At the SevenNet-0 (machine-learned potential) level, the (100) face of PtNiAl$_{2}$ (No. 139) (4.1 Å slab) shows a specific surface energy of 1.4 J/m².

According to WC, the (100) face of AuCuSn$_{8}$ (No. 21) (9.7 Å slab) (remark: doubtful: it includes the strain energy of another functional's geometry) has a specific surface energy of 0.8 J/m².

According to PBE+D3, the (100) face of ordered In$_{0.4}$Ga$_{0.6}$As (No. 5) (18.5 Å slab) (remark: doubtful: it includes the strain energy of another functional's geometry) has a specific surface energy of 0.9 J/m².

At the PET-OMat-S (machine-learned potential) level, the (010) face of Ga$_{3}$Sn (No. 8) (7.8 Å slab) shows a specific surface energy of 0.2 J/m².

At the r²SCAN+rVV10 level, the (001) face of Ta$_{3}$Ge$_{2}$Si$_{4}$ (No. 5) (20.0 Å slab) (remark: doubtful: it includes the strain energy of another functional's geometry) shows a specific surface energy of 2.4 J/m².

According to DFT (LDA), the (100) face of lithium thiogallate (LiGaS$_{2}$) (No. 31) (5.7 Å slab) (remark: doubtful: it includes the strain energy of another functional's geometry) has a specific surface energy of 0.6 J/m².

According to PET-OMAD-S (machine-learned potential), the (101) face of TiV$_{4}$Si$_{3}$ (No. 140) (6.3 Å slab) has a specific surface energy of 2.3 J/m².

At the DFT-PBE level, the (100) face of ordered Sn$_{0.5}$Si$_{0.5}$O$_{2}$ (No. 113) (6.8 Å slab) shows a specific surface energy of 0.8 J/m².

At the PBE+D3(BJ) level, the (010) face of monoclinic gallium(III) selenide (5.8 Å slab) shows a specific surface energy of 0.5 J/m².

According to r²SCAN+D3(BJ), the (0001) surface of hcp La (P63/mmc) (18.2 Å film) (remark: doubtful: it includes the strain energy of another functional's geometry) has a specific surface energy of 0.9 J/m².

At the PET-OMat-S (machine-learned potential) level, the (10-10) face of MgCd$_{2}$O$_{3}$ (No. 164) (11.2 Å slab) shows a specific surface energy of 1.6 J/m².

At the DFT-PBE level, the (100) surface of In3Al2As2Sb3 (Imm2) (6.7 Å film) shows a specific surface energy of 0.5 J/m².